First-principles data

HSE06 hybrid DFT gives PbSnSe2Te in R3m a calculated E_gap of 0.00 eV.